Computed values

r2SCAN + spin-orbit coupling gives Cs2 H1 O3 P1 (Pnma, orthorhombic) a hole-band spin splitting of 0.00 meV, a spin-splitting parameter α of the valence band of 0.00 eV Å, a CB spin splitting of 0.00 meV and a linear spin-splitting coefficient of the conduction band of 0.00 eV Å. r2SCAN+rVV10 predicts that C₁₂H₁₂N₁₀O₁₀S₂Zn (P1̄, triclinic) has a calculated Eg of 3.74 eV. r²SCAN gives Ir1 Pt2 Sn3 Y3 (P6̄2m, hexagonal) a n(Y 4d) per atom summed over filled states of 2.1, an occupied Y 4d band centre relative to EF of -2.62 eV, a n(Ir 5d) per atom summed over filled states of 8.1, an occupied Ir 5d band centre relative to EF of -2.69 eV, a n(Pt 5d) per atom summed over filled states of 9.0 and an occupied Pt 5d band centre relative to EF of -3.45 eV. r2SCAN+U gives Ni1 O12 Re2 Sr4 (R3̄m, rhombohedral) a magnetic moment on the nickel atom of 1.71 μ_B. r2SCAN+rVV10 gives C₃HClS₃ (P2₁/c, monoclinic) a me* along b of 2.0 m_e, a mn* at 33° to the bc-plane normal of 3.4 m_e and an effective mass of electrons at an angle of 18° to [101̄] of 4.3 m_e. r²SCAN gives Bi2 Ga1 Hf6 (P6̄2m, hexagonal) (remark: metallic, and in good metals electrons carry most of the heat) an electronic thermal conductivity LσT at 300 K (Wiedemann–Franz) of 13 W/m·K, a B/G ratio of 2.05, a speed of longitudinal sound waves of 3.80 km/s, a transverse elastic wave velocity vt of 2.07 km/s, a Debye velocity of 2.31 km/s, a θ_Debye of 245 K and a minimum lattice thermal conductivity of 0.56 W/m·K. r²SCAN predicts that Tc2P3 (C2/m) has a Tc-4d N(EF) per eV per Tc atom of 0.50 and a P-3p N(EF) per eV per P atom of 0.091. r2SCAN+rVV10 predicts that Cs2 H4 Pd1 (P4₂/mnm, tetragonal) has an electron DOS mass mde of 1.6 m_e, a conduction-band effective DOS at 300 K of 5.1e+19 cm^-3, an energy separation between the two lowest conduction bands of 0.47 eV, a mh* of 11 m_e, a density-of-states mass md* for holes of 13 m_e and an effective density of states at the valence band edge at 300 K of 1.2e+21 cm^-3.